DFT results

compound & symmetry & system & method & remark & result \\
\hline
Al3Ni2 & P-3m1, no. 164 & 0.2 atomic percent excess nickel & PBEsol + dilute-defect thermodynamics & the same calculation in r2SCAN missed its lab check on diffusion in compounds; a lower path may exist & effective activation energy for diffusion in the basal plane via the Al antisite-vacancy pair at 300 °C (formation + migration) 4.61 eV; effective activation energy for diffusion in the basal plane via the Ni antisite-vacancy pair at 300 °C (formation + migration) 5.28 eV; in-plane (⟂ c) effective diffusion activation energy at 300 °C, divacancy mechanism, including formation and migration terms 4.67 eV \\
Al3Pd2 & P-3m1, no. 164 & 0.2 atomic percent excess aluminum & RPBE + dilute-defect thermodynamics & the same calculation in r2SCAN missed its lab check on diffusion in compounds; a lower path may exist & effective activation energy for diffusion in the basal plane via the Al antisite-vacancy pair at 300 °C (formation + migration) 2.08 eV; effective activation energy for diffusion in the basal plane via the Pd antisite-vacancy pair at 300 °C (formation + migration) 5.34 eV; in-plane (⟂ c) effective diffusion activation energy at 300 °C, divacancy mechanism, including formation and migration terms 3.34 eV \\
Pt2Al3 & P-3m1 & 0.2 at.% excess Al & PBEsol + dilute-defect thermodynamics & the same calculation in r2SCAN missed its lab check on diffusion in compounds; a lower path may exist & effective activation energy for diffusion in the basal plane via the Al antisite-vacancy pair at 300 °C (formation + migration) 2.61 eV; in-plane (⟂ c) effective diffusion activation energy at 300 °C, divacancy mechanism, including formation and migration terms 4.08 eV \\